DFT results

crystal & symmetry & system & method & remark & result \\
\hline
rhombohedral Ca2PdAl3 & #166 & - & HSE06 & - & near-Fermi-level density of states (DOS, window half-width ≈ 0.4 eV) 0.395 states/eV per atom \\
triclinic Pt7Cu4 & #2 & - & BEEF-vdW & - & near-Fermi-level density of states (DOS, window half-width ≈ 0.4 eV) 0.894 states/eV per atom \\
T′-lanthanum cuprate & - & - & vdW-DF & - & near-Fermi-level density of states (DOS, window half-width ≈ 0.4 eV) 0.273 states/eV per atom \\
trigonal TiPt3Se8 & #164 & point defect Se(Pt)[0] (site 2 of 2), supercell of 36 atoms & MS0 & - & near-Fermi-level density of states (DOS, window half-width ≈ 0.4 eV) 0.207 states/eV per atom \\
hexagonal BaCuAs & #194 & point defect As(Cu)[0], supercell of 24 atoms & HSE06 & - & near-Fermi-level density of states (DOS, window half-width ≈ 0.4 eV) 0.099 states/eV per atom \\
L12 TaRh3 & Pm-3m & Ru substituting for Ta, 1 in 8 & v2-sregTM & - & near-Fermi-level density of states (DOS, window half-width ≈ 0.4 eV) 0.753 states/eV per atom \\
rhombohedral Sr2PdAl & #160 & point defect Al(Pd)[0], supercell of 28 atoms & vdW-DF3-opt1 & doubtful & near-Fermi-level density of states (DOS, window half-width ≈ 0.4 eV) 0.842 states/eV per atom \\
orthorhombic Ba5Ag2Sn & #69 & - & r2SCAN+SOC & - & near-Fermi-level density of states (DOS, window half-width ≈ 0.4 eV) 0.884 states/eV per atom \\
hexagonal Pd6SnSb2 & #189 & point defect v(Pd)[0] (12-fold site), supercell of 27 atoms & LDA & - & near-Fermi-level density of states (DOS, window half-width ≈ 0.4 eV) 0.391 states/eV per atom \\
tetragonal Ca2MgGa3Al4 & #115 & point defect B(i)[0], supercell of 30 atoms & HSE12 & - & near-Fermi-level density of states (DOS, window half-width ≈ 0.4 eV) 0.214 states/eV per atom \\
Co2PtNi2Al5 & P4mm & neutral Al vacancy (next to 4 Co and 4 Ni), 40-atom cell & mBEEF & - & near-Fermi-level density of states (DOS, window half-width ≈ 0.4 eV) 0.404 states/eV per atom \\
rhombohedral BaIrIn2 & #160 & point defect Sn(In) (site 2 of 2), 1/16 substitution & r2SCAN+D3(BJ)-ATM & - & near-Fermi-level density of states (DOS, window half-width ≈ 0.4 eV) 0.509 states/eV per atom \\
monoclinic Sc4GeAs2Se & #10 & point defect Ti(Sc) (next to 3 As, 1 Ge and 2 Se), 12.5% Ti-doped & HSE06 & - & near-Fermi-level density of states (DOS, window half-width ≈ 0.4 eV) 0.219 states/eV per atom \\
cubic LaScAgGa & #216 & point defect Sc(La)[0], supercell of 32 atoms & r2SCAN+SOC & - & near-Fermi-level density of states (DOS, window half-width ≈ 0.4 eV) 0.766 states/eV per atom \\
tetragonal Y4ScS4 & #87 & point defect In(Sc), 1/4 substitution & HSE06 & - & near-Fermi-level density of states (DOS, window half-width ≈ 0.4 eV) 0.426 states/eV per atom \\
tetragonal Ba2RuRhGe2 & #115 & point defect Pt(Rh), 1/4 substitution & WC & - & near-Fermi-level density of states (DOS, window half-width ≈ 0.4 eV) 0.580 states/eV per atom \\
VMnAl2 & P4/mmm & - & r2SCAN & - & near-Fermi-level density of states (DOS, window half-width ≈ 0.4 eV) 0.572 states/eV per atom; spin polarization near the Fermi level -20.68 %; largest single-site spin moment (m_max) 3.166 μB \\
B11 TiAu & - & point defect Pt(Au), 1/16 substitution & PBEsol & - & near-Fermi-level density of states (DOS, window half-width ≈ 0.4 eV) 0.612 states/eV per atom \\
tetragonal VPd14Ga & #123 & point defect Ga(Pd)[0] (site 5 of 5), supercell of 32 atoms & SG4 & - & near-Fermi-level density of states (DOS, window half-width ≈ 0.4 eV) 0.991 states/eV per atom \\
BaLa2Se3 & P-3m1 & - & r2SCAN & - & near-Fermi-level density of states (DOS, window half-width ≈ 0.4 eV) 0.459 states/eV per atom \\
Y3GeC & Pm-3m & - & WC & - & near-Fermi-level density of states (DOS, window half-width ≈ 0.4 eV) 0.417 states/eV per atom \\
orthorhombic dicalcium cuprate & #71 & point defect F(O) (next to 2 Cu), 1/15 substitution & PBEsol & doubtful: the average over energy may be far from the value at the Fermi level itself, and can even change the other way & near-Fermi-level density of states (DOS, window half-width ≈ 0.4 eV) 0.153 states/eV per atom \\
VMo2NbS8 & Cm & neutral H interstitial, 24-atom cell & BEEF-vdW & - & near-Fermi-level density of states (DOS, window half-width ≈ 0.4 eV) 0.430 states/eV per atom \\
CaLa2Ni4Ga2 & C2/m & Cu substituting for Ni (4-fold site), 1 in 12 & PBEsol & - & near-Fermi-level density of states (DOS, window half-width ≈ 0.4 eV) 0.646 states/eV per atom \\
Au3Ag2In3 & C2/m & neutral Ag interstitial, 24-atom cell & HSE06 & - & near-Fermi-level density of states (DOS, window half-width ≈ 0.4 eV) 0.248 states/eV per atom \\
tetragonal HfVAl2 & #123 & - & LAK & - & near-Fermi-level density of states (DOS, window half-width ≈ 0.4 eV) 0.613 states/eV per atom \\
TiNbSe4 & C2/m & - & r2SCAN-L & - & near-Fermi-level density of states (DOS, window half-width ≈ 0.4 eV) 0.461 states/eV per atom \\
rhombohedral TiTaC & #160 & - & AM05 & - & near-Fermi-level density of states (DOS, window half-width ≈ 0.4 eV) 0.668 states/eV per atom \\
tetragonal Ba2Au4Zn3Ga & #115 & - & r2SCAN+SOC & - & near-Fermi-level density of states (DOS, window half-width ≈ 0.4 eV) 0.442 states/eV per atom \\
W4MoGe5Si5 & P1 & Bi substituting for Ge (next to 2 Ge, 3 Si and 5 W), 1 in 10 & PBEsol & - & near-Fermi-level density of states (DOS, window half-width ≈ 0.4 eV) 0.210 states/eV per atom \\
LaPdSi2 & Cmcm & - & optB88-vdW & - & near-Fermi-level density of states (DOS, window half-width ≈ 0.4 eV) 0.415 states/eV per atom \\
orthorhombic TaWMoP3 & #25 & point defect v(W)[0] (site 1 of 2), supercell of 48 atoms & PBEsol & - & near-Fermi-level density of states (DOS, window half-width ≈ 0.4 eV) 0.345 states/eV per atom \\